{"compound": "layered hexagonal (held flat) Zn0.67Mg0.33O with uncompensated vacancies on 4.17% of the O sites", "system": "0 GPa, Zn32Mg16O46 quasirandom supercell, single configuration", "method": "HSE06 on r2SCAN+rVV10 geometries", "remark": "not checked against measurements", "highest occupied level relative to that of the wurtzite phase, aligned at the anions [eV]": 0.90, "CBM offset from the wurtzite phase with alignment at the anions [eV]": 0.14}
{"compound": "ZnO in the NaCl (B1) structure containing 4.17% lithium and 4.17% aluminum on the metal sites", "system": "0 GPa, Zn44Li2Al2O48 quasirandom supercell, single configuration", "method": "HSE06 on r2SCAN+rVV10 geometries", "remark": "not checked against measurements", "highest occupied level relative to that of the wurtzite phase, aligned at the anions [eV]": -0.03, "CBM offset from the wurtzite phase with alignment at the anions [eV]": 0.29}
{"compound": "cubic zinc-blende ZnO with 16.7% of the cations substituted by Na and 16.7% by B", "system": "0 GPa, Zn32Na8B8O48 quasirandom supercell, single configuration", "method": "HSE06 on r2SCAN+rVV10 geometries", "remark": "not checked against measurements", "highest occupied level relative to that of the wurtzite phase, aligned at the anions [eV]": -0.14, "CBM offset from the wurtzite phase with alignment at the anions [eV]": -0.05}
{"compound": "layered hexagonal (held flat) Al0.67Sc0.33N with Zn on 2.08% of the cation sites and Ti on 2.08% of the cation sites", "system": "stress-free, one quasi-random Al30Sc16TiZnN48 cell", "method": "HSE06 on r2SCAN+rVV10 geometries", "remark": "not checked against measurements", "highest occupied level relative to that of the wurtzite phase, aligned at the anions [eV]": 0.99, "CBM offset from the wurtzite phase with alignment at the anions [eV]": -0.33}
{"compound": "rock salt GaN with Be on 16.7% of the cation sites and Ge on 16.7% of the cation sites", "system": "stress-free, one quasi-random Ga32Be8Ge8N48 cell", "method": "HSE06 on r2SCAN+rVV10 geometries", "remark": "not checked against measurements", "highest occupied level relative to that of the wurtzite phase, aligned at the anions [eV]": -0.23, "CBM offset from the wurtzite phase with alignment at the anions [eV]": -1.03}
{"compound": "rock salt ZnO with Li on 25% of the cation sites and Ga on 25% of the cation sites", "system": "stress-free, one quasi-random Zn24Li12Ga12O48 cell", "method": "HSE06 on r2SCAN+rVV10 geometries", "remark": "not checked against measurements", "highest occupied level relative to that of the wurtzite phase, aligned at the anions [eV]": -0.57, "CBM offset from the wurtzite phase with alignment at the anions [eV]": 0.72}
{"compound": "cubic zinc-blende Al0.67Sc0.33N with 2.08% of the cations substituted by Zn and 2.08% by Hf", "system": "0 GPa, Al30Sc16HfZnN48 quasirandom supercell, single configuration", "method": "HSE06 on r2SCAN+rVV10 geometries", "remark": "not checked against measurements", "highest occupied level relative to that of the wurtzite phase, aligned at the anions [eV]": 0.01, "CBM offset from the wurtzite phase with alignment at the anions [eV]": -0.84}
{"compound": "layered hexagonal (held flat) ZnO with Ce on 4.17% of the cation sites and compensating vacancies on 4.17% of the cation sites", "system": "stress-free, one quasi-random Zn44Ce2O48 cell", "method": "HSE06 on r2SCAN+rVV10 geometries", "remark": "not checked against measurements", "highest occupied level relative to that of the wurtzite phase, aligned at the anions [eV]": -0.10, "CBM offset from the wurtzite phase with alignment at the anions [eV]": -0.04}